Computed values

- bare cubic TaN(100), distorted, C atom (bonded to H, 2 C and Pt) of intact adsorbed Pt(MeCp)Me3, coverage 0.65 per nm²: RPBE ΔSCF on r²SCAN+rVV10 geometries (remark: its lab check passed, but had no case like this; the thin slab distorts; the surface is metastable, as it has a lower form; partly dissociated, with a bond stretched by over 18%; the slab is probably too thin, so it may be 0.4 eV off) C 1s BE (vs. EF, one-point calibration to experiment) 284.87 eV
- α-cristobalite SiO2(101) with 2.4 OSiMe3 and 2.4 OH per nm², C atom (in C10H10Ni; bonded to H, 2 C and Ni; one of 8 alike) of reacted NiCp2 (turned into C11H13Ni (with CH3 from the slab, on Si)), coverage 0.61 per nm²: r²SCAN ΔSCF on r²SCAN+rVV10 geometries (remark: its lab check passed, but had no case like this; one of several forms of this termination; other products may be lower) C 1s BE (vs. E_vac of the adsorbate-free surface, one-point calibration to experiment) 288.88 eV
- β-Si3N4(0001) slab terminated by 6.0 NH2 and 6.0 NH per square nanometer of surface, C atom (in a molecule with no bond to the surface; bonded to 2 H, N and C; one of 4 alike) of intact adsorbed Hf(NEtMe)4, adsorbed at an areal density of 0.67/nm²: r²SCAN ΔSCF on r²SCAN+rVV10 geometries (remark: its lab check passed, but had no case like this) C 1s BE (vs. E_vac of the adsorbate-free surface, one-point calibration to experiment) 290.29 eV
- hydroxylated monoclinic HfO2 (001) facet with 7.6 μ-OH groups per nm², C atom (in C3H8HfN; bonded to 3 H and N) of the adsorbed product of the step O-H* + (O)2Hf(NEtMe)2* → (O)3Hf(NEtMe)* + HNEtMe (earlier: Hf(NEtMe)4 binds at O-H and loses NEtMe as HNEtMe, then the grafted group loses NEtMe as HNEtMe to another O-H), adsorbed at an areal density of 0.95/nm²: HSE06 ΔSCF on r²SCAN+rVV10 geometries (remark: its lab check passed, but had no case like this; the product may have lower forms) C 1s BE (vs. E_vac of the adsorbate-free surface, one-point calibration to experiment) 290.96 eV
- pristine Co(0001), C atom (bonded to 3 H and Ga; one of 2 alike) of intact adsorbed GaMe3, adsorbed at an areal density of 1.19/nm²: PBEsol ΔSCF on r²SCAN+rVV10 geometries (remark: its lab check passed, but had no case like this; at best metastable, as a reacted form is lower) C 1s BE (vs. EF, one-point calibration to experiment) 282.92 eV
- pristine W(110), C atom (bonded to H and 2 C, and to 2 W of the surface) of intact adsorbed RuCp2, adsorbed at an areal density of 0.88/nm²: PBEsol ΔSCF on r²SCAN+rVV10 geometries (remark: its lab check passed, but had no case like this; partly dissociated, with a bond stretched by over 18%) C 1s BE (vs. EF, one-point calibration to experiment) 284.58 eV
- (2×2)-O/Ru(0001) (0.25 ML, hcp hollow), C atom (bonded to 3 H and C) of intact adsorbed Si(nPr)(OMe)3, adsorbed at an areal density of 0.57/nm²: r²SCAN ΔSCF on r²SCAN+rVV10 geometries (remark: its lab check passed, but had no case like this) C 1s BE (vs. EF, one-point calibration to experiment) 284.52 eV
- bare C54-phase TiSi2(001), C atom (in C6H18HfN3; bonded to 3 H and N; C-N 1.47 Å; one of 5 alike) of reacted HfCp(NMe2)3 (split into C6H18HfN3 (on Si and Ti) and C5H5 (on Ti)), adsorbed at an areal density of 0.64/nm²: r²SCAN ΔSCF on r²SCAN+rVV10 geometries (remark: its lab check passed, but had no case like this; the thin slab distorts; the surface is metastable, as it has a lower form; other products may be lower) C 1s BE (vs. EF, one-point calibration to experiment) 285.57 eV
- fluorinated bixbyite Y2O3(111), with 3.1 bridging F per nm², C atom (in C5H7O2; bonded to H and 2 C) of reacted acetylacetone (enol) (split into C5H7O2 (on Y) and H (on O)), coverage 0.52 per nm²: HSE06 ΔSCF on r²SCAN+rVV10 geometries (remark: its lab check passed, but had no case like this; other products may be lower) C 1s BE (vs. E_vac of the adsorbate-free surface, one-point calibration to experiment) 289.13 eV
- bare GaN(10-10), C atom (bonded to 3 H and O) of intact adsorbed MeOH, coverage 1.01 per nm²: HSE06 ΔSCF on r²SCAN+rVV10 geometries (remark: its lab check passed, but had no case like this; at best metastable, as a reacted form is lower) C 1s BE (vs. E_vac of the adsorbate-free surface, one-point calibration to experiment) 292.22 eV
- pristine Ir(111), C atom (bonded to H and 2 C, and to Ir of the surface; C-C 1.44 to 1.48 Å, C-surface Ir 2.21 Å) of intact adsorbed (1,3-cyclohexadiene)(methylcyclopentadienyl)iridium, adsorbed at an areal density of 0.98/nm²: RPBE ΔSCF on r²SCAN+rVV10 geometries (remark: its lab check passed, but had no case like this; partly dissociated, with a bond stretched by over 18%) C 1s BE (vs. EF, one-point calibration to experiment) 284.15 eV
- hydroxylated α-Al2O3(0001) surface with 15.3 bridging OH groups per nm², C atom (in a molecule with no bond to the surface; bonded to 3 H and O; one of 3 alike) of intact adsorbed SiPh(OMe)3, adsorbed at an areal density of 0.73/nm²: HSE06 ΔSCF on r²SCAN+rVV10 geometries (remark: its lab check passed, but had no case like this) C 1s BE (vs. E_vac of the adsorbate-free surface, one-point calibration to experiment) 291.56 eV
- Si(100)(2×1) with 0.5 ML OH and 0.5 ML H paired on each dimer, with OH confined to one side of the row, C atom (in CH2; bonded to 2 H, and to 2 Si of the surface) of reacted CH2 (inserted into a surface Si-Si bond), adsorbed at an areal density of 0.85/nm²: HSE06 ΔSCF on r²SCAN+rVV10 geometries (remark: the surface is metastable, as it has a lower form; other products may be lower) C 1s BE (vs. E_vac of the adsorbate-free surface, one-point calibration to experiment) 288.13 eV
- a-Si2N2O with 1.7 NH2/nm², 3.4 OH/nm² and 3.4 NH/nm², C atom (in C2HF3O2; bonded to 2 O and C, and to N of the surface) of reacted CF3COOH (inserted into a surface Si-N bond), adsorbed at an areal density of 0.85/nm²: r²SCAN ΔSCF on r²SCAN+rVV10 geometries (remark: its lab check passed, but had no case like this; one small patch, and a learned potential made the glass; the surface is metastable, as it has a lower form; other products may be lower) C 1s BE (vs. E_vac of the adsorbate-free surface, one-point calibration to experiment) 294.78 eV
- bare NiSi(010), in the setting Pnma, whose b is the shortest axis, C atom (bonded to 3 H and C; one of 3 alike) of intact adsorbed tBuOH, coverage 0.89 per nm²: RPBE ΔSCF on r²SCAN+rVV10 geometries (remark: its lab check passed, but had no case like this; the thin slab distorts; the surface is metastable, as it has a lower form; the hole is probably overscreened in this small cell) C 1s BE (vs. EF, one-point calibration to experiment) 285.44 eV
- (010)-oriented β-Ga2O3 with a hydroxylated surface (terminal OH: 5.8 × 10¹⁴ cm⁻², bridging OH: 5.8 × 10¹⁴ cm⁻²), C atom (in C6H18N3Zr; bonded to 3 H and N; one of 6 alike) of the adsorbed product of the step O-H* + Zr(NMe2)4 → O-Zr(NMe2)3* + HNMe2, adsorbed at an areal density of 0.73/nm²: r²SCAN ΔSCF on r²SCAN+rVV10 geometries (remark: its lab check passed, but had no case like this; the product may have lower forms) C 1s BE (vs. E_vac of the adsorbate-free surface, one-point calibration to experiment) 290.15 eV
- p(2×2) asymmetric-dimer phase of clean Si0.5Ge0.5(100), C atom (bonded to H, 2 C and Ru; one of 5 alike) of intact adsorbed Ru(EtCp)2, adsorbed at an areal density of 0.82/nm²: PBEsol ΔSCF on r²SCAN+rVV10 geometries (remark: its lab check passed, but had no case like this; one random arrangement of the alloy; partly dissociated, with a bond stretched by over 18%) C 1s BE (vs. E_vac of the adsorbate-free surface, one-point calibration to experiment) 289.88 eV
- hydroxylated monoclinic ZrO2 (-111) facet with 4.5 μ-OH groups per nm², C atom (bonded to 3 H and N; C-N 1.47 Å; one of 3 alike) of intact adsorbed Zr(NEtMe)4, adsorbed at an areal density of 0.75/nm²: HSE06 ΔSCF on r²SCAN+rVV10 geometries (remark: its lab check passed, but had no case like this; a bond of the surface opens) C 1s BE (vs. E_vac of the adsorbate-free surface, one-point calibration to experiment) 289.66 eV
- Ge(100)(2×1) with 0.5 ML OH and 0.5 ML H paired on each dimer, with OH confined to one side of the row, C atom (in C8H25HfN4; bonded to 3 H and N; C-N 1.48 Å; one of 4 alike) of reacted Hf(NMe2)4 (turned into C8H26HfN4O (with H2O from the slab, on Ge and O)), adsorbed at an areal density of 0.78/nm²: HSE06 ΔSCF on r²SCAN+rVV10 geometries (remark: its lab check passed, but had no case like this; other products may be lower) C 1s BE (vs. E_vac of the adsorbate-free surface, one-point calibration to experiment) 289.94 eV
- bare Cu2O (111) substrate, C atom (in C3H7Cl2Si; bonded to 3 H and C) of reacted Si(nPr)Cl3 (split into C3H7Cl2Si (on Cu and O) and Cl (on Cu)), adsorbed at an areal density of 0.81/nm²: HSE06 ΔSCF on r²SCAN+rVV10 geometries (remark: its lab check passed, but had no case like this; another termination may be more stable; the surface is metastable, as it has a lower form; includes a rearrangement of the slab; other products may be lower) C 1s BE (vs. E_vac of the adsorbate-free surface, one-point calibration to experiment) 289.80 eV
- clean (111) facet of bixbyite-structured In2O3, C atom (bonded to H and 2 C; one of 3 alike) of intact adsorbed pyridine, adsorbed at an areal density of 0.56/nm²: HSE06 ΔSCF on r²SCAN+rVV10 geometries C 1s BE (vs. E_vac of the adsorbate-free surface, one-point calibration to experiment) 290.93 eV
- CoSi2(111) (bare, Si-Co-Si termination), C atom (bonded to 3 H and N; C-N 1.44 Å) of intact adsorbed Al(NMe2)3, adsorbed at an areal density of 0.91/nm²: RPBE ΔSCF on r²SCAN+rVV10 geometries (remark: its lab check passed, but had no case like this; the hole is probably overscreened in this small cell) C 1s BE (vs. EF, one-point calibration to experiment) 285.19 eV
- bare TiN(100), C atom (bonded to 3 H and C; one of 4 alike) of intact adsorbed Hf(NEtMe)4, coverage 0.56 per nm²: RPBE ΔSCF on r²SCAN+rVV10 geometries (remark: its lab check passed, but had no case like this; the hole is probably overscreened in this small cell; a charge-transfer final state, so the main line may lie higher) C 1s BE (vs. EF, one-point calibration to experiment) 286.19 eV
- pristine Cu(100), C atom (in C6H5CoO; bonded to H, 2 C and Co; one of 5 alike) of the adsorbed product of the step CoCp(CO)2 → Co(C5H5)(CO)* + CO*, adsorbed at an areal density of 0.99/nm²: PBEsol ΔSCF on r²SCAN+rVV10 geometries (remark: its lab check passed, but had no case like this; the product may have lower forms) C 1s BE (vs. EF, one-point calibration to experiment) 284.69 eV